DFT results

DFT (r2SCAN) run on Ir at an Ta site in a-Ta50N32O18, site-averaged (remark: not checked against measurements; a learned potential made the glass; only 1 site gave a value; sites were chosen for an easy hop of the host's atom) finished: difference in vacancy-mediated diffusion activation energy from Ta self-diffusion, taken as barrier difference less vacancy binding energy = 0.04 eV
DFT (r2SCAN) run on Ir on Ta's site in amorphous Ta2N, mean over sites (remark: not checked against measurements; a learned potential made the glass; other atoms move most in some hops; some hops don't start from their lowest state; only 1 site gave a value; sites were chosen for an easy hop of the host's atom) finished: difference in vacancy-mediated diffusion activation energy from Ta self-diffusion, taken as barrier difference less vacancy binding energy = -1.92 eV